| Compound | Space group | Method | Calculated VBM–CBM gap [eV] |
|---|---|---|---|
| Pb3SeTe2 | C2/c | r²SCAN | 0.88 |